{"formula": "Ti2ScCa2BaO9", "sg": "P-3m1", "xc": "SevenNet-0 (machine-learned potential)", "highest phonon frequency at q = 0 for the cell used in the calculation [cm^-1]": 750.9}
{"formula": "ZrSrSbAsO8", "sg": "Cm", "xc": "DFT (PBEsol)", "highest phonon frequency at q = 0 for the cell used in the calculation [cm^-1]": 883.1}
{"formula": "Al2GaInP2SbAs", "sg": "Cm", "xc": "r2SCAN meta-GGA", "highest phonon frequency at q = 0 for the cell used in the calculation [cm^-1]": 394.8, "mixing energy relative to InGaAl2P2Sb2 and InGaAl2P2As2 in the Cm structure [meV/atom]": 20.18}
{"formula": "SnSr3Ge2F18", "sg": "Immm", "xc": "SevenNet-0 (machine-learned potential)", "highest phonon frequency at q = 0 for the cell used in the calculation [cm^-1]": 620.1, "mixing energy relative to SrSnF6 and SrGeF6 in the Fm-3m structure [meV/atom]": 3.164}
{"formula": "AuCuCaSiSe4", "sg": "C2", "xc": "DFT (PBEsol)", "highest phonon frequency at q = 0 for the cell used in the calculation [cm^-1]": 402.1}
{"formula": "Bi2Ba3S8", "sg": "P-3m1", "xc": "PET-OMat-S (machine-learned potential)", "highest phonon frequency at q = 0 for the cell used in the calculation [cm^-1]": 362.1}
{"formula": "AgCNTe", "sg": "Pnnm", "xc": "PET-MAD-S 1.6 (machine-learned potential)", "highest phonon frequency at q = 0 for the cell used in the calculation [cm^-1]": 2150}
{"formula": "Pb5Sn3S2Se4Te2", "sg": "I4/mmm", "xc": "PET-MAD-S 1.6 (machine-learned potential)", "highest phonon frequency at q = 0 for the cell used in the calculation [cm^-1]": 207.8}
{"formula": "BiBa9As2O3", "sg": "P-3m1", "xc": "MACE-MPA-0 (machine-learned potential)", "highest phonon frequency at q = 0 for the cell used in the calculation [cm^-1]": 209.2}
{"formula": "Cu4Sc2Y2O4Te3Se", "sg": "I4mm", "xc": "SevenNet-0 (machine-learned potential)", "highest phonon frequency at q = 0 for the cell used in the calculation [cm^-1]": 530.2}
{"formula": "La3RhIn4", "sg": "Im-3m", "xc": "SevenNet-l3i5 (machine-learned potential)", "highest phonon frequency at q = 0 for the cell used in the calculation [cm^-1]": 138.8}
{"formula": "Au6InSb", "sg": "P-6m2", "xc": "r2SCAN meta-GGA", "remark": "doubtful: it relaxed to a cell whose proportions differ from the given one's by over 8%", "highest phonon frequency at q = 0 for the cell used in the calculation [cm^-1]": 153.5}
{"formula": "Pd3NiPtZr", "sg": "R3m", "xc": "SevenNet-l3i5 (machine-learned potential)", "highest phonon frequency at q = 0 for the cell used in the calculation [cm^-1]": 310.9}